Computed values

compound, symmetry, case, functional, remark, result
GeSiO4, Cmmm, "(100) surface, 12.1 Å film", r2SCAN, -, electron affinity 5.0 eV
rhombohedral IrCo3Si4, R3, -, r2SCAN, -, calculated energy gap between occupied and unoccupied states 0.000 eV
tetragonal PtNi2, I4/mmm, -, PET-OMat-S (machine-learned potential), -, atomic volume 13 Å³ per atom
monoclinic ordered In0.75Ga0.25Sb, Cm, -, PBE, -, E_form -0.1 eV per atom
TaNbC, P3m1, -, MACE-MPA-0 (machine-learned potential), -, E_form -0.6 eV per atom
Fe2RhCo, Cmcm, "(001) surface, 4.1 Å film", PBE, -, work function 4.7 eV
Mg2BeB2O6, Pnn2, -, r2SCAN, doubtful: it includes the strain energy of another functional's geometry, ΔH_mix relative to Mg3B2O6 (Pnnm) and Be3B2O6 (Pnnm) 70.11 meV per atom
NiCu, P-6m2, "(11-20) surface, 4.9 Å film", EAM (force field), -, γ_surf 1.8 J/m^2
TlBiTe2, R-3m, "(11-20) surface, 11.2 Å film", PBEsol, -, γ_surf 0.4 J/m^2
CoRhAl, P3m1, "(11-20) surface, 4.0 Å film", revPBE, doubtful: it includes the strain energy of another functional's geometry, γ_surf 1.7 J/m^2
rhombohedral ScSbSeTe2, R3m, "free-standing 2D crystal, layer number N = 1", HSEsol, -, calculated Eg 1.5 eV
trigonal Sn2Si4C5Ge, P3m1, "substitutional Bi impurity at the Si site (site 4 of 4), 25% Bi-doped", r2SCAN, -, average of the 3 shortest interatomic distances from the doping site 2.255 angstrom; ΔV/V (per-atom volumes) 17.94 %
tetragonal ordered Hf0.5Zr0.5Ge0.5Si0.5O4, I-4, -, AM05, -, E_form -2.9 eV per atom
orthorhombic SrHfTe6, Amm2, "free-standing 2D crystal, 2L", PBE+D3(BJ), -, energy of cleavage 0.5 J/m^2
orthorhombic ordered Sn0.25Ge0.25Si0.5O2, Cmm2, "neutral vacant O site (next to 1 Ge, 1 O, 1 Si and 1 Sn), 24-site supercell, all Δμ = 0 relative to the elemental phases", MACE-MPA-0 (machine-learned potential), -, E_f 3.9 eV
tetragonal SrNi2Ge2(101) surface, I4/mmm, thickness t = 3.8 Å, PBE, doubtful: it includes the strain energy of another functional's geometry, γ_surf 1.0 J/m^2